Simulation summary

At the r2SCAN+rVV10 level, adsorbed RuO4 on clean AlN(10-10) (adsorbed without dissociation, 1.08/nm²) (remark: partly dissociated, with a bond stretched by over 18%; the gap nearly closes, so it's sensitive to the cell and method) shows a net Bader charge on the adsorbate of -1.88 e and a vacuum level shift on adsorption of 0.49 eV.
According to CCSD(T)//PBE0-D3(BJ), the gas-phase reaction WMe6 + H2O → WMe5(OH) + CH4 (remark: not checked against measurements) has a reaction enthalpy at 298 K of -137.8 kJ/mol.
According to ωB97M-V//ωB97X-D3(BJ), the SiCl3 + H2 abstraction channel of the gas-phase H + SiHCl3 reaction has a reaction enthalpy at 298 K of -42.9 kJ/mol, a Gibbs energy of reaction at 100 °C and 1 bar of -51.0 kJ/mol, a Gibbs energy of reaction at 200 °C and 1 bar of -53.1 kJ/mol, a Gibbs energy of reaction at 300 °C and 1 bar of -55.3 kJ/mol and a Gibbs energy of reaction at 400 °C and 1 bar of -57.4 kJ/mol.
According to B2GP-PLYP-D3(BJ)//ωB97X-D3(BJ), the gas-phase atomization of YI to Y + I (remark: not checked against measurements; includes a large, rough spin-orbit shift; an atom's spin-orbit lowering may be too small) has a bond dissociation energy at 0 K of 3.86 eV.
According to rev-vdW-DF2, Si-terminated NiSi2(111) with an adlayer of CHC (cell cross-section 1.15 nm^2) (remark: the surface itself rearranges; lies above a mixture of thinner and denser layers in rev-vdW-DF2) has a work function (2.6 per nm²) of 4.37 eV, a mean Bader charge per adsorbate (2.6 per nm²) of -1.96 e, a work function (3.5 per nm²) of 4.37 eV, a mean Bader charge per adsorbate (3.5 per nm²) of -2.03 e, a work function (9.5 per nm²) of 3.54 eV and a mean Bader charge per adsorbate (9.5 per nm²) of -1.28 e.
At the DFT-PBEsol level, the band of the bend of SiH bonded to two Si (the higher in wavenumber of 2 such; one mode per cell) at the reacting site after the step Cl* + H* → HCl(g) (with both atoms from the first of two neighbouring top atoms that aren't dimerised (SiH-Cl and SiH-H); each site atom also has an outer H) on otherwise H-covered Si(001)-2×1 (2.4 nm² cell) (remark: not checked against measurements; the product may have lower forms; rough, from few k-points) shows an infrared intensity (per cell, summed over both in-plane directions) of 740 km/mol.
According to HSE06 + transition-state theory with a kT/h prefactor, a dangling bond on an N atom bonded to two Si, near Si3N4/polar-Al0.25Ga0.75N interfaces (3.3 Å into the amorphous Si3N4 from interface 2, the N face, (000-1), of Al0.25Ga0.75N against Si3N4, total charge 0, reaction: N• + H2 → N-H + H) (remark: one path at one site in one model; the released atom ends up bonded, not free; an end point may not be fully relaxed; more than one step, with one saddle converged; the reactants have a lower arrangement; not checked against measurements) has a log10 of the zero-point-corrected forward rate per second (at 125 °C) of 9.2 and a log10 of the zero-point-corrected forward rate per second (at 400 °C) of 11.0.
At the optB88-vdW//rev-vdW-DF2 level, the reaction dmap* + N2H4* → Hdmap* + NH2NH* on Cu(111) (Hdmap: 1-dimethylamino-2-propanol, dmap: 1-dimethylamino-2-propoxide) (remark: not checked against measurements) shows a reaction energy (each species adsorbed separately) of 0.39 eV.
At the rev-vdW-DF2 level, an ordered monolayer of the thiol C11H24S (R-SH → RS* + H*, R = undecyl, H* on a surface anion) on bare monoclinic WO3(001) (1.84 molecules per nm², 1 per cell) (remark: protons moved, so the layer isn't quite the equation's product) shows a number of gauche bonds in the tails of 0 per cell, a mean number of bonds to the surface of 1 per molecule and a bond length from the molecule's S to the surface's W of 2.83 Å.
At the scalar-relativistic r2SCAN level, a single gas-phase pair of neutral Ar and Sc atoms (lowest-energy electronic solution found, vs. two non-interacting atoms) (remark: not checked against measurements) shows an interaction energy (3 Å apart) of 0.151 eV, an interaction energy (3.25 Å apart) of 0.090 eV and an interaction energy (3.5 Å apart) of 0.051 eV.
At the binary-encounter-Bethe (BEB) theory on Hartree-Fock orbitals with an ωB97M-V threshold level, gaseous SO2Br (name: bromodioxosulfur) (remark: not checked against measurements) shows a peak total electron-impact ionization cross section of 8.31 Å² and an electron energy at the peak of the ionization cross section of 84 eV.
According to hybrid DFT (HSE06), Cr on Mo's site in free-standing monolayer MoSi2N4 (remark: such sites, shapes and spins missed their lab check) has a net spin moment (charge +1) of 1 μB, a distance from the Cr atom to its nearest neighbour, N (charge +1) of 2.02 Å, a Bader charge of the Cr atom (charge +1) of 1.55 e, a net spin moment (charge 0) of 0.0 μB, a distance from the Cr atom to its nearest neighbour, N (charge 0) of 2.02 Å and a Bader charge of the Cr atom (charge 0) of 1.52 e.
According to RPBE on r2SCAN geometries, the point defect Co_{N} in MoN in No. 62 (chemical-potential range limited by precipitation of the pure elements or by vacancies forming spontaneously, without other compounds as competing phases) (remark: not checked against measurements; the perfect host can distort, which makes this less sure) has a solution energy (Mo-rich, Co from bulk Co) of 3.19 eV and a solution energy (N-rich, Co from bulk Co) of 3.63 eV.
According to DFT (r2SCAN), a Zn atom (bonded to 5 O; to 4 O without the defect; 2.44 Å from the defect) at interstitial H (charge +1; as a hydroxyl; nearest metals Zn at 2.4 Å, Zn at 2.4 Å, Zn at 2.4 Å, Zn at 2.5 Å and Zn at 2.5 Å) in amorphous indium zinc oxide with an atomic In:Zn ratio of 1:5 (remark: such values missed their lab check; a learned potential made the glass) has a quadrupole coupling C_Q of ⁶⁷Zn of 19.7 MHz and a field-gradient asymmetry η of 0.81.
At the CCSD(T)//ωB97X-D3(BJ) level, the gas-phase dissociation AsO2H → AsO2 + H (remark: not checked against measurements) shows a bond dissociation energy at 0 K of 2.54 eV.
According to harmonic transition-state theory on optB88-vdW//rev-vdW-DF2, Mo(C6H6)(CO)3(ads) → Mo(CO)3(ads) + C6H6(ads) on Mo(110) (remark: the same calculation in rev-vdW-DF2 missed its lab check on barriers; it probably has a faster way to split; only an estimate, as no saddle converged) has a log10 of the forward rate constant in s⁻¹ (200 °C) of 3.6, a log10 of the forward rate constant in s⁻¹ (300 °C) of 5.4, a log10 of the forward rate constant in s⁻¹ (400 °C) of 6.7, a log10 of the backward rate constant in s⁻¹ (300 °C, per site at unit coverages) of -1.7 and a log10 of the reaction probability per collision from the gas (300 °C) of 0.0.